HISS gives In_Al near the a-Al2O3/a-InGa3Zn2O8 interface (interface 2, depth 1.3 Å into a-Al2O3, 4 oxygen neighbors) (remark: one site in one model; shallow levels aren't counted) a stable charge q between the valence and conduction band edges of a-InGa3Zn2O8 of 0.00 e.

HISS gives Sn_Ga near the a-HfO2/a-InGa3Zn2O8 interface (interface 1, depth 6.3 Å into a-InGa3Zn2O8, 5 oxygen neighbors) (remark: one site in one model; shallow levels aren't counted) a stable charge q between the valence and conduction band edges of a-InGa3Zn2O8 of 1 e.